First-principles data

[ωB97M-V/SMD//B3LYP-D4 with no outer waters] [BaF(OH)(H2O)4] species in an aqueous medium, roughly pentagonal pyramidal, singlet: WBI of the Ba-F bond = 0.06, smallest Wiberg bond order among the Ba–OH2 bonds = 0.03, greatest Ba–O_w Wiberg index among the water ligands = 0.04, barium–hydroxo Wiberg bond order (WBO) = 0.04